Calculated properties

We ran r2SCAN+rVV10 on a free-standing (001)-cut membrane of rutile-structured SnO2 (P42/mnm) comprising 5 cationic layers (clean surface) (remark: not checked against measurements) and found that its surface stress f along the 4.75 Å cell axis (f > 0 for tension) is 2.75 N/m, its surface stress f⊥ (perpendicular to the 4.75 Å cell edge, positive for tension) is 2.74 N/m and its abs. shear surface stress (along the 4.75 Å cell axis) is 3.89 N/m.

We ran r2SCAN+rVV10 on a free-standing (10-10)-cut membrane of corundum-structured Al2O3 (R-3c) comprising 12 cationic layers (indexed in a 4.8 × 4.8 × 13.0 Å basis, double-sided H2O adsorption, 9 per side per 62 Å² cell) (remark: not checked against measurements) and found that its surface stress f along the 4.75 Å cell axis (f > 0 for tension) is -0.67 N/m, its surface stress f⊥ (perpendicular to the 4.75 Å cell edge, positive for tension) is -3.41 N/m and its abs. shear surface stress (along the 4.75 Å cell axis) is 0.05 N/m.